DFT results

We ran r²SCAN+rVV10 on the removal of one surface atom as SiF4(g) on originally pristine α-quartz SiO₂(0001) siloxane surface that has adsorbed 7.0 HF per square nanometer (periodic surface cell, 1.44 nm² in area) (remark: not checked against measurements; a rebuilt layer, which a real surface needn't reach; an upper bound) and found that its ΔE_rem (minimum over sites found, any ligands supplied by the surface) is 2.38 eV.